Relaxed structures from a DFT study of these cases:
- an O vacancy with added 2 H near the interface of Al2O3 on Ga-terminated GaAs(001)
- an O vacancy near the interface of Al2O3 on Ga-terminated GaAs(001)

They can include metastable forms and reference structures, such as a clean host or a free molecule. Learned potentials proposed many of the starting structures, and made any amorphous part.

A periodic cell (Al56As48Ga56H4O94, charge +4), relaxed in r2SCAN:
258
Lattice="11.3358 0 0 0 11.3358 0 -0.0466 0.1965 31.2178" pbc="T T T"
Ga 8.714 8.714 0.19
Ga 8.245 2.786 0.321
Ga 2.683 8.827 0.28
Ga 0.191 11.273 0.327
Ga 5.778 5.46 0.387
Ga 5.361 0.513 0.521
Ga 3.028 3.062 0.906
As 9.879 4.348 1.42
As 7.069 7.296 1.447
As 1.334 7.179 1.495
As 4.158 10.131 1.724
As 9.949 10.098 1.745
As 1.413 1.507 1.784
As 7.034 1.507 1.913
As 4.456 4.474 2.115
Ga 8.493 5.815 2.913
Ga 11.288 3.029 3.007
Ga 5.662 8.666 2.994
Ga 2.749 5.908 3.092
Ga 0.027 8.586 3.053
Ga 8.52 0.087 3.21
Ga 2.815 0.156 3.231
Ga 5.797 2.984 3.421
As 9.893 7.195 4.441
As 9.909 1.626 4.502
As 1.374 4.412 4.474
As 4.221 7.314 4.474
As 1.377 10.042 4.538
As 7.049 10.015 4.527
As 4.239 1.564 4.635
As 7.212 4.51 4.596
Ga 11.312 0.175 5.9
Ga 2.79 3.027 5.944
Ga 11.306 5.819 5.897
Ga 5.645 5.884 5.891
Ga 8.493 8.609 5.901
Ga 2.836 8.694 5.94
Ga 5.673 0.131 5.972
Ga 8.553 3.026 5.975
As 1.379 1.588 7.348
As 7.086 1.603 7.343
As 4.233 4.461 7.32
As 1.397 7.258 7.31
As 9.89 10.087 7.306
As 9.934 4.428 7.395
As 7.053 7.256 7.361
As 4.24 10.087 7.386
Ga 2.812 0.189 8.744
Ga 8.493 0.171 8.729
Ga 5.643 3.028 8.719
Ga 2.823 5.88 8.726
Ga 11.317 8.681 8.707
Ga -0.014 2.994 8.78
Ga 8.467 5.83 8.752
Ga 5.66 8.684 8.779
As 4.222 1.621 10.148
As 1.4 4.466 10.135
As 9.886 7.279 10.137
As 9.886 1.568 10.201
As 7.037 4.431 10.19
As 4.211 7.298 10.2
As 1.398 10.087 10.159
As 7.091 10.112 10.179
Ga 5.647 0.201 11.526
Ga 2.799 3.06 11.511
Ga 11.31 5.876 11.517
Ga -0.013 0.135 11.569
Ga 8.448 2.995 11.576
Ga 5.637 5.89 11.582
Ga 2.802 8.726 11.619
Ga 8.49 8.668 11.569
As 1.378 1.639 12.922
As 9.895 4.469 12.932
As 7.019 1.575 13.019
As 4.15 4.495 12.958
As 1.359 7.257 13.026
As 7.049 7.325 13.032
As 4.277 10.155 13.014
As 9.961 9.998 13.052
Ga 2.883 0.344 14.292
Ga 11.274 3.027 14.301
Ga 5.59 3.127 14.293
Ga 8.498 5.873 14.335
Ga 8.474 11.401 14.312
Ga 2.826 5.944 14.434
Ga 5.576 8.671 14.488
Ga -0.021 8.551 14.554
As 9.723 1.633 15.667
As 6.991 4.547 15.693
As 1.465 10.282 15.737
As 4.158 1.852 15.828
As 1.284 4.423 15.827
As 4.013 7.451 15.905
As 7.136 10.106 15.925
As 9.828 7.068 16.109
Ga 0.083 0.532 16.896
Ga 5.855 0.585 16.941
Ga 8.112 2.892 16.992
Ga 5.551 5.997 16.993
Ga 10.739 5.019 17.225
Ga 2.52 3.012 17.34
Ga 8.143 8.312 17.361
Ga 2.985 10.185 17.561
O 1.263 1.735 17.88
O 6.834 1.857 18.021
O 9.428 3.806 18.038
O 6.609 7.395 18.023
H 4.968 5.041 18.109
O 4.7 10.88 18.057
H 3.389 7.842 18.264
O 11.022 11.15 18.611
O 3.337 8.693 18.728
O 2.857 3.811 19.081
O 0.123 4.874 19.113
O 9.465 8.588 19.227
O 2.171 10.82 19.165
Al 1.039 0.879 19.415
H 10.999 5.581 19.593
Al 10.741 9.774 19.626
Al 9.773 3.307 19.696
Al 6.121 7.379 19.723
Al 5.208 10.536 19.659
Al 6.709 1.976 19.843
Al 4.422 3.786 20.144
O 6.316 3.803 20.089
O 6.593 0.166 20.171
O 11.014 2.042 20.194
O 8.515 2.071 20.233
Al 1.655 4.635 20.233
Al 2.56 9.417 20.206
O 4.931 6.262 20.338
O 6.025 9.074 20.333
O 7.616 6.657 20.366
O 0.81 8.904 20.395
O 4.683 2.026 20.514
O 1.781 6.378 20.573
Al 8.999 7.664 20.669
O 9.164 4.564 20.836
Al 7.397 4.977 20.88
O 1.92 1.295 20.985
O 3.984 10.604 20.977
O 10.336 10.721 21.066
Al 9.701 1.071 21.158
Al 3.452 6.5 21.235
O 3.379 8.287 21.337
Al 7.196 10.271 21.311
O 3.246 4.536 21.367
Al 0.719 7.478 21.43
Al 3.618 0.998 21.511
O 10.371 6.846 21.494
O 0.436 4.135 21.583
O 8.419 8.967 21.735
Al 0.819 2.37 21.91
O 8.388 0.187 22.181
Al 10.238 4.927 22.303
Al 4.713 9.154 22.266
O 6.871 5.116 22.549
Al 9.51 10.101 22.589
O 10.675 1.599 22.652
O 6.191 10.214 22.788
O 5.874 7.775 22.911
O 2.126 2.815 23.077
O 3.5 6.397 23.066
O 1.092 7.658 23.143
O 4.012 0.712 23.243
O 6.677 2.033 23.265
O 9.11 3.708 23.292
Al 3.001 4.429 23.271
Al 5.434 6.049 23.355
Al 7.326 3.709 23.561
O 4.721 4.312 23.649
O 3.635 9.304 23.693
O 10.784 9.601 23.657
Al 7.609 0.452 23.792
O 10.818 5.671 23.863
Al 6.92 8.888 23.91
Al 2.68 7.765 24.018
Al 9.903 2.336 24.069
Al 10.858 7.466 24.116
Al 5.268 1.473 24.238
O 8.327 10.06 24.185
O 1.544 0.648 24.362
Al 3.067 10.868 24.479
O 9.071 7.695 24.646
Al 0.464 10.655 24.71
Al 1.604 2.583 24.781
O 2.033 4.494 24.821
O 8.786 1.283 24.868
O 11.197 2.998 25.003
O 5.431 6.242 25.081
O 6.458 0.386 25.163
O 6.945 4.141 25.18
O 1.813 9.678 25.247
Al 5.165 4.365 25.439
Al 11.041 4.749 25.399
Al 9.532 9.333 25.442
O 4.725 2.565 25.461
O 6.178 8.943 25.555
O 2.421 7.127 25.685
O 11.175 8.01 25.786
O 10.55 10.773 25.905
O 4.074 11.413 25.853
O 9.505 5.126 26.257
Al 5.987 7.305 26.336
Al 5.69 10.497 26.397
Al 7.856 1.118 26.506
O 2.091 2.253 26.48
Al 2.34 5.428 26.479
Al 9.102 7.058 26.506
Al 1.437 8.414 26.456
Al 3.78 1.717 26.638
O 3.943 4.718 26.631
Al 7.744 4.566 26.751
O 7.466 6.491 26.772
O 0.604 5.165 26.859
O 8.021 2.754 27.035
O 8.908 8.883 27.024
O 4.774 7.235 27.599
O 6.754 11.451 27.583
O 6.149 4.536 27.746
Al 10.56 11.049 27.651
O 4.851 9.842 27.846
O 9.116 0.67 27.877
Al 0.902 2.261 27.875
O 2.193 8.985 27.933
O 0.74 0.515 28.071
O 10.717 3.119 28.064
Al 10.451 5.153 28.13
O 9.96 6.888 28.054
O 4.436 1.645 28.235
Al 4.546 5.519 28.179
O 2.727 5.649 28.421
Al 9.057 2.639 28.48
Al 3.862 8.486 28.475
O 11.071 9.63 28.517
O 8.632 4.513 28.687
Al 9.684 8.521 28.796
Al 4.837 11.274 28.85
Al 1.48 10.343 28.997
O 1.971 2.912 29.116
Al 6.932 4.792 29.304
Al 7.74 11.444 29.26
O 3.062 11.329 29.355
Al 3.224 1.763 29.573
Al 1.793 4.73 29.594
O 0.113 5.313 29.643
O 8.476 9.819 29.692
O 5.444 5.75 29.761
O 8.302 1.867 29.918
O 6.072 11.429 30.096
O 3.712 8.469 30.163
H 10.827 0.896 30.349
O 9.835 7.737 30.503
O 1.24 10.122 30.755
O 4.089 2.044 31.048
O 7.023 4.303 30.971
O 2.37 4.651 31.169
Ga 10.908 6.299 31.183

A periodic cell (Al56As48Ga56H4O94, charge +4), relaxed in r2SCAN:
258
Lattice="11.3358 0 0 0 11.3358 0 -0.0466 0.1965 31.2178" pbc="T T T"
Ga 8.702 8.706 0.197
Ga 8.238 2.767 0.314
Ga 2.668 8.825 0.26
Ga 0.177 11.275 0.312
Ga 5.774 5.439 0.38
Ga 5.353 0.495 0.505
Ga 3.02 3.043 0.901
As 9.858 4.346 1.422
As 7.05 7.291 1.441
As 1.32 7.187 1.493
As 4.137 10.128 1.713
As 9.934 10.107 1.74
As 1.393 1.505 1.782
As 7.013 1.505 1.908
As 4.44 4.471 2.108
Ga 8.473 5.819 2.909
Ga 11.272 3.036 2.999
Ga 0.01 8.596 3.046
Ga 5.643 8.67 2.982
Ga 2.734 5.915 3.079
Ga 8.503 0.097 3.203
Ga 2.798 0.157 3.222
Ga 5.782 2.989 3.414
As 9.869 7.212 4.435
As 9.885 1.643 4.496
As 1.351 4.429 4.464
As 4.198 7.328 4.465
As 7.023 10.029 4.516
As 1.353 10.056 4.537
As 4.214 1.576 4.626
As 7.187 4.524 4.594
Ga 11.288 0.198 5.891
Ga 2.765 3.046 5.93
Ga 11.283 5.84 5.887
Ga 5.618 5.904 5.879
Ga 8.466 8.631 5.888
Ga 2.816 8.712 5.933
Ga 5.65 0.149 5.962
Ga 8.532 3.046 5.97
As 1.347 1.621 7.34
As 7.055 1.629 7.336
As 4.199 4.491 7.308
As 1.372 7.281 7.303
As 7.019 7.287 7.348
As 9.854 10.119 7.293
As 9.906 4.458 7.39
As 4.21 10.119 7.382
Ga 2.784 0.232 8.734
Ga 8.464 0.207 8.724
Ga 5.611 3.067 8.7
Ga 2.788 5.9 8.726
Ga 8.432 5.867 8.735
Ga 11.29 8.719 8.679
Ga 11.294 3.03 8.777
Ga 5.628 8.715 8.77
As 4.178 1.691 10.139
As 9.862 7.318 10.106
As 1.352 10.139 10.133
As 9.85 1.617 10.198
As 1.362 4.498 10.151
As 6.998 4.474 10.175
As 4.175 7.328 10.193
As 7.051 10.153 10.171
Ga 5.61 0.274 11.494
Ga 2.759 3.105 11.549
Ga 11.258 5.919 11.51
Ga 8.485 8.719 11.531
Ga 11.3 0.199 11.562
Ga 8.412 3.057 11.567
Ga 5.593 5.915 11.575
Ga 2.742 8.762 11.576
As 9.861 4.517 12.949
As 4.169 10.252 12.932
As 1.337 1.682 12.964
As 6.966 1.655 12.997
As 4.1 4.567 13.006
As 1.268 7.343 13.01
As 7.07 7.339 12.979
As 9.927 10.062 13.018
Ga 8.495 0.2 14.243
Ga 5.602 8.814 14.235
Ga 5.518 3.146 14.33
Ga 11.243 3.094 14.341
Ga 2.783 0.343 14.364
Ga 8.465 5.89 14.381
Ga 2.661 5.997 14.424
Ga 11.292 8.691 14.566
As 9.741 1.671 15.694
As 6.95 4.539 15.719
As 4.16 7.513 15.703
As 7.034 10.236 15.73
As 4.083 1.87 15.86
As 1.238 4.502 15.888
As 1.451 10.248 15.862
As 9.816 7.124 16.18
Ga 7.784 8.264 16.891
Ga 0.043 0.514 16.997
Ga 5.738 0.568 16.97
Ga 8.092 2.882 17.047
Ga 5.493 5.981 16.986
Ga 3.374 9.384 17.099
Ga 2.497 3.065 17.398
Ga 10.766 5.021 17.453
O 1.288 1.736 17.899
O 6.789 1.819 18.012
H 4.692 5.152 18.018
O 6.51 7.384 17.96
O 4.692 10.585 17.96
O 9.325 3.871 18.069
H 10.072 8.1 18.528
O 10.757 11.31 18.642
H 3.008 7.623 18.786
O 3.089 8.583 18.797
O 2.909 3.864 19.098
O 0.09 4.607 19.169
O 9.984 8.519 19.402
Al 0.985 1.012 19.476
O 1.603 10.686 19.477
Al 5.214 10.496 19.616
Al 9.929 3.481 19.709
Al 6.173 7.377 19.71
Al 11.241 9.98 19.761
Al 6.739 2 19.851
O 6.346 3.86 20.013
O 6.58 0.164 20.139
O 8.541 2.148 20.232
Al 4.455 3.827 20.185
Al 1.579 4.638 20.202
O 11.042 2.111 20.274
O 4.984 6.239 20.311
O 7.708 6.689 20.31
O 6.092 9.066 20.275
Al 2.575 9.461 20.343
O 4.773 2.078 20.541
O 1.849 6.372 20.562
Al 9.126 7.628 20.742
O 0.919 8.849 20.771
O 3.903 10.711 20.78
O 2.012 1.499 20.932
O 9.186 4.618 20.906
Al 7.431 4.989 20.864
Al 9.712 1.127 21.141
O 10.468 10.81 21.129
Al 3.521 6.484 21.267
Al 7.214 10.27 21.284
O 3.289 4.544 21.419
O 3.585 8.298 21.355
Al 3.66 1.037 21.47
Al 0.766 7.344 21.547
O 8.511 9.008 21.642
O 0.471 4.186 21.698
O 10.374 6.867 21.766
Al 0.846 2.413 21.949
O 8.405 0.192 22.144
Al 10.231 4.904 22.377
Al 4.871 8.978 22.446
O 6.859 5.06 22.531
Al 9.581 10.138 22.543
O 10.707 1.612 22.69
O 6.264 10.12 22.785
O 6.039 7.666 22.984
O 2.157 2.785 23.14
O 3.571 6.405 23.109
O 4.038 0.654 23.206
O 1.146 7.512 23.246
O 6.678 1.994 23.264
O 9.109 3.674 23.326
Al 3.008 4.409 23.301
Al 5.469 5.978 23.42
Al 7.33 3.663 23.555
O 10.797 9.501 23.639
O 4.722 4.275 23.711
Al 7.624 0.413 23.773
O 3.715 9.226 23.778
O 10.756 5.639 23.948
Al 10.793 7.441 24.014
Al 7.194 8.703 23.983
Al 9.914 2.315 24.101
Al 2.697 7.725 24.115
Al 5.273 1.426 24.23
O 8.408 10.095 24.164
O 1.577 0.576 24.366
Al 3.093 10.813 24.464
O 8.899 7.735 24.567
Al 0.487 10.588 24.665
Al 1.603 2.555 24.811
O 8.779 1.268 24.878
O 2.002 4.491 24.852
O 11.201 2.963 25.061
O 5.434 6.192 25.145
O 6.472 0.341 25.156
O 6.965 4.121 25.177
O 1.795 9.556 25.199
Al 11.075 4.725 25.442
Al 9.553 9.323 25.432
O 4.761 2.51 25.479
Al 5.184 4.315 25.499
O 6.271 8.892 25.562
O 11.05 7.929 25.747
O 2.391 7.08 25.77
O 4.081 11.368 25.84
O 10.599 10.736 25.886
O 9.528 5.115 26.3
Al 6.016 7.279 26.365
Al 5.715 10.44 26.367
Al 7.838 1.101 26.493
O 2.103 2.21 26.494
Al 2.338 5.39 26.522
Al 9.14 7.049 26.532
Al 1.345 8.354 26.464
Al 3.791 1.669 26.634
O 3.927 4.649 26.669
Al 7.765 4.552 26.746
O 7.502 6.474 26.798
O 0.611 5.122 26.924
O 8.016 2.733 27.044
O 8.923 8.872 27.015
O 4.777 7.208 27.607
Al 10.562 11.032 27.63
O 6.736 11.428 27.585
O 6.154 4.524 27.727
O 4.85 9.804 27.818
O 9.107 0.635 27.862
Al 0.903 2.243 27.883
O 2.161 8.966 27.906
O 0.734 0.498 28.077
O 10.715 3.087 28.091
O 9.978 6.881 28.089
O 4.451 1.623 28.231
Al 10.443 5.13 28.157
Al 4.541 5.498 28.186
Al 3.835 8.464 28.444
Al 9.054 2.611 28.482
O 2.731 5.638 28.451
O 11.069 9.61 28.5
O 8.634 4.487 28.706
Al 9.682 8.514 28.812
Al 4.861 11.246 28.813
Al 1.482 10.33 28.98
O 1.977 2.891 29.124
Al 6.93 4.769 29.294
O 3.074 11.3 29.329
Al 7.738 11.422 29.25
Al 3.235 1.734 29.558
Al 1.787 4.71 29.606
O 0.105 5.291 29.67
O 8.474 9.799 29.691
O 5.445 5.723 29.758
O 8.298 1.838 29.917
O 3.678 8.458 30.136
O 6.069 11.401 30.092
H 10.809 0.902 30.344
O 9.835 7.735 30.523
O 1.23 10.129 30.742
O 4.079 2.026 31.045
O 7.014 4.28 30.965
O 2.349 4.639 31.187
Ga 10.902 6.29 31.193

A periodic cell (Al56As48Ga56H4O94, charge +3, net moment 1 μB), relaxed in r2SCAN:
258
Lattice="11.3358 0 0 0 11.3358 0 -0.0466 0.1965 31.2178" pbc="T T T"
Ga 8.709 8.706 0.196
Ga 8.243 2.769 0.316
Ga 2.673 8.825 0.257
Ga 0.185 11.278 0.313
Ga 5.779 5.447 0.383
Ga 5.357 0.496 0.503
Ga 3.026 3.044 0.897
As 9.866 4.347 1.422
As 7.059 7.294 1.446
As 1.326 7.188 1.492
As 4.143 10.127 1.71
As 9.941 10.108 1.738
As 1.402 1.506 1.783
As 7.017 1.505 1.906
As 4.444 4.472 2.106
Ga 8.483 5.82 2.917
Ga 11.28 3.037 3.005
Ga 5.65 8.674 2.988
Ga 2.741 5.917 3.084
Ga 0.018 8.598 3.051
Ga 8.51 0.099 3.205
Ga 2.806 0.157 3.226
Ga 5.787 2.992 3.416
As 9.879 7.214 4.439
As 9.892 1.645 4.497
As 1.359 4.431 4.467
As 4.205 7.331 4.467
As 7.03 10.034 4.518
As 1.361 10.057 4.539
As 4.222 1.578 4.629
As 7.194 4.524 4.597
Ga 11.294 0.2 5.9
Ga 2.774 3.049 5.939
Ga 11.293 5.841 5.899
Ga 5.626 5.908 5.889
Ga 8.475 8.635 5.895
Ga 2.824 8.715 5.943
Ga 5.658 0.153 5.973
Ga 8.54 3.048 5.979
As 1.354 1.623 7.342
As 7.064 1.633 7.343
As 4.207 4.495 7.312
As 1.382 7.283 7.311
As 7.028 7.293 7.35
As 9.86 10.121 7.299
As 9.915 4.459 7.395
As 4.218 10.122 7.388
Ga 2.788 0.235 8.746
Ga 8.471 0.208 8.74
Ga 5.622 3.075 8.715
Ga 2.8 5.904 8.742
Ga 8.441 5.874 8.744
Ga 11.298 8.721 8.693
Ga 11.302 3.029 8.79
Ga 5.64 8.72 8.784
As 4.186 1.694 10.141
As 9.868 7.322 10.114
As 1.357 10.141 10.14
As 9.859 1.616 10.207
As 1.369 4.5 10.155
As 7.01 4.487 10.179
As 4.192 7.333 10.202
As 7.061 10.154 10.185
Ga 5.613 0.279 11.508
Ga 11.262 5.917 11.524
Ga 11.297 0.186 11.585
Ga 2.771 3.111 11.558
Ga 8.423 3.067 11.574
Ga 5.62 5.934 11.601
Ga 8.496 8.719 11.558
Ga 2.753 8.766 11.587
As 4.174 10.254 12.94
As 1.343 1.684 12.958
As 6.978 1.669 12.988
As 9.863 4.52 12.961
As 4.117 4.574 13.004
As 1.277 7.347 13
As 7.09 7.349 13.013
As 9.937 10.054 13.049
Ga 8.472 0.193 14.256
Ga 11.257 3.097 14.342
Ga 5.534 3.155 14.338
Ga 5.647 8.868 14.278
Ga 2.788 0.351 14.366
Ga 8.511 5.916 14.442
Ga 2.663 5.997 14.421
Ga 11.293 8.639 14.608
As 9.743 1.677 15.684
As 6.942 4.557 15.737
As 4.16 7.516 15.688
As 7.063 10.266 15.787
As 4.083 1.883 15.862
As 1.266 4.491 15.887
As 1.456 10.251 15.856
As 9.86 7.126 16.235
Ga 7.548 8.014 16.638
Ga 5.753 0.586 16.944
Ga 0.046 0.521 16.983
Ga 8.095 2.894 17.041
Ga 5.438 5.968 17.021
Ga 3.384 9.389 17.085
Ga 2.507 3.061 17.39
Ga 10.788 5.052 17.44
O 1.292 1.739 17.899
O 6.791 1.837 18.018
H 4.622 5.105 18.017
O 6.382 7.349 18.037
O 4.687 10.593 17.961
O 9.337 3.873 18.061
H 9.882 8.232 18.474
O 10.764 11.324 18.641
H 2.981 7.624 18.757
O 3.081 8.582 18.786
O 2.906 3.853 19.105
O 0.096 4.595 19.168
O 9.979 8.528 19.401
Al 0.98 1.008 19.466
O 1.601 10.684 19.478
Al 5.21 10.491 19.609
Al 9.938 3.488 19.693
Al 11.23 9.977 19.744
Al 6.744 2.002 19.841
Al 6.14 7.363 19.766
O 6.349 3.857 20.024
O 6.578 0.155 20.138
O 8.542 2.145 20.234
Al 4.455 3.838 20.186
Al 1.576 4.626 20.197
O 11.044 2.113 20.281
O 7.698 6.696 20.335
Al 2.561 9.45 20.329
O 4.985 6.192 20.389
O 6.036 9.058 20.358
O 4.771 2.08 20.544
O 1.832 6.362 20.559
Al 9.119 7.64 20.731
O 0.903 8.847 20.763
O 3.906 10.693 20.797
O 2.008 1.49 20.932
O 9.188 4.615 20.904
Al 7.434 4.99 20.865
Al 9.713 1.128 21.134
O 10.464 10.81 21.122
Al 3.492 6.47 21.279
O 3.554 8.279 21.342
Al 7.212 10.281 21.294
O 3.257 4.53 21.423
Al 3.657 1.035 21.459
Al 0.753 7.342 21.535
O 0.465 4.183 21.706
O 8.499 9.012 21.652
O 10.36 6.878 21.774
Al 0.841 2.408 21.941
O 8.407 0.195 22.148
Al 10.229 4.9 22.372
Al 4.871 9.001 22.376
O 6.871 5.064 22.539
Al 9.583 10.141 22.535
O 10.708 1.601 22.695
O 6.27 10.14 22.805
O 6.024 7.681 22.964
O 2.147 2.777 23.141
O 3.557 6.401 23.114
O 4.039 0.661 23.2
O 1.139 7.512 23.236
O 6.683 1.996 23.263
O 9.112 3.669 23.33
Al 2.996 4.403 23.293
Al 5.462 5.988 23.391
Al 7.335 3.664 23.554
O 10.793 9.502 23.636
O 4.717 4.274 23.689
O 3.72 9.238 23.736
Al 7.621 0.409 23.774
O 10.755 5.633 23.947
Al 10.786 7.435 24.001
Al 7.172 8.723 23.962
Al 9.915 2.308 24.1
Al 2.694 7.742 24.096
Al 5.274 1.435 24.216
O 8.406 10.095 24.171
O 1.582 0.568 24.369
Al 3.104 10.813 24.44
O 8.902 7.731 24.569
Al 0.494 10.579 24.656
Al 1.599 2.547 24.809
O 8.778 1.265 24.882
O 2.002 4.482 24.854
O 11.199 2.955 25.068
O 5.444 6.19 25.122
O 6.469 0.352 25.161
O 6.957 4.107 25.18
O 1.806 9.538 25.172
Al 11.076 4.721 25.439
Al 9.554 9.32 25.422
O 4.743 2.511 25.464
Al 5.174 4.317 25.467
O 6.266 8.894 25.555
O 11.054 7.924 25.739
O 2.4 7.077 25.755
O 4.077 11.358 25.835
O 10.611 10.727 25.883
O 9.527 5.107 26.301
Al 6.016 7.276 26.347
Al 1.351 8.346 26.446
Al 5.712 10.44 26.36
Al 7.835 1.101 26.491
O 2.102 2.205 26.493
Al 2.345 5.388 26.51
Al 9.139 7.049 26.519
Al 3.789 1.66 26.623
Al 7.758 4.549 26.744
O 3.941 4.659 26.657
O 7.501 6.471 26.79
O 0.615 5.125 26.921
O 8.927 8.874 27.012
O 8.016 2.732 27.051
O 4.781 7.208 27.595
Al 10.562 11.025 27.625
O 6.733 11.427 27.586
O 6.162 4.524 27.743
O 4.851 9.803 27.813
O 9.107 0.63 27.859
Al 0.903 2.238 27.88
O 2.16 8.966 27.89
O 0.733 0.494 28.074
O 10.718 3.085 28.091
O 9.974 6.88 28.081
O 4.453 1.622 28.219
Al 10.444 5.131 28.152
Al 4.554 5.498 28.181
O 2.741 5.631 28.445
Al 3.835 8.462 28.432
Al 9.056 2.613 28.485
O 11.069 9.61 28.505
O 8.642 4.487 28.714
Al 9.682 8.512 28.806
Al 4.87 11.247 28.805
Al 1.484 10.327 28.974
O 1.978 2.888 29.119
Al 7.742 11.421 29.248
Al 6.941 4.779 29.302
O 3.079 11.299 29.319
Al 3.239 1.733 29.55
Al 1.791 4.708 29.598
O 0.111 5.294 29.663
O 8.474 9.796 29.689
O 5.456 5.739 29.76
O 8.303 1.836 29.918
O 3.671 8.457 30.123
O 6.072 11.402 30.088
H 10.818 0.909 30.346
O 9.836 7.732 30.517
O 1.236 10.132 30.738
O 4.083 2.026 31.036
O 7.017 4.283 30.97
O 2.354 4.637 31.179
Ga 10.908 6.29 31.191
